First-principles data

When Gd(CN2)Cl (P2_1/m, monoclinic) is calculated with r2SCAN shifted to the HSE06 gap, the refractive index (589 nm, 19° from c) is 1.93, the nb(589 nm) is 1.94 and the index of refraction at 10° to the a-axis for a wavelength of 589 nm is 2.38. We ran r2SCAN+U+rVV10 on Rb3HgMn2Cl9 (P-3m1, trigonal) and found that its occupation n_3p per Cl atom is 5.7 and its occupied Cl 3p band center relative to the valence band maximum is -2.04 eV. We ran r²SCAN on SrMnSbF (P4/nmm) and found that its Curie-Weiss temperature θCW is -1950 K. We ran r²SCAN on TiNi6Cu (P4/mmm, tetragonal) and found that its occupation n_3d per Ti atom is 3.0, its barycentre of the filled part of the Ti 3d band referenced to the Fermi energy is -2.77 eV, its occupation n_3d per Ni atom is 8.8, its barycentre of the filled part of the Ni 3d band referenced to the Fermi energy is -2.09 eV, its occupation n_3d per Cu atom is 9.7 and its barycentre of the filled part of the Cu 3d band referenced to the Fermi energy is -2.88 eV.